According to r2SCAN, tellurium incorporated on the bismuth sublattice (site 2 of 2) in La₆As₂SbBi₃ in P1̄ (1 out of 9) has a substitutional energy of -1.67 eV.
According to rev-vdW-DF2, vanadium incorporated on the germanium sublattice in A15 niobium-germanium (1 out of 8) (remark: doubtful: it includes the strain energy of another functional's geometry) has a substitutional energy of 0.45 eV.
According to HSE06, indium incorporated on the magnesium sublattice in MgAg₂TeSe₄ in Imma (1 out of 4) has a substitutional energy of 1.19 eV.
According to r2SCAN, sulfur incorporated on the nitrogen sublattice in Hf₂CN in I4₁/amd (1 out of 8) (remark: doubtful) has a substitutional energy of 2.31 eV.
At the r2SCAN level, hafnium incorporated on the niobium sublattice (8-fold site) in Nb₅W₄ in I4/mmm (1 out of 15) shows a substitutional energy of 0.35 eV.
According to HSE06, gold incorporated on the platinum sublattice in Hf₅Co₂Pt in Fmmm (1 out of 4) (remark: doubtful: it relaxed to a cell whose proportions differ from the given one's by over 8%) has a substitutional energy of 1.64 eV.
At the HSE06 level, lanthanum incorporated on the scandium sublattice in Sc₄TiN₄ in I4/m (1 out of 16) (remark: doubtful: it includes the strain energy of another functional's geometry) shows a substitutional energy of 3.05 eV.
At the MACE-MPA-0 (machine-learned potential) level, phosphorus incorporated on the tellurium sublattice (next to 3 Hg and 1 Mg) in MgHg₂STe₂ in Cm (1 out of 12) shows a substitutional energy of 0.95 eV.
According to MS0, Sc substituting for Ti in Ti3Al in P63/mmc (1 in 18) (remark: doubtful: it includes the strain energy of another functional's geometry) has a substitutional energy of 0.55 eV.
At the r2SCAN+D3(BJ) level, Gd substituting for Hf in 1T-HfTe2 in P-3m1 (1 in 9) shows a substitutional energy of -0.78 eV.
According to optPBE-vdW, indium incorporated on the gallium sublattice (8-fold site) in MgNi₄Ga₃ in R3̄m (1 out of 12) has a substitutional energy of 0.84 eV.
According to BEEF-vdW, nickel incorporated on the zinc sublattice in CaZnSi in P6₃/mmc (1 out of 8) (remark: doubtful) has a substitutional energy of 0.03 eV.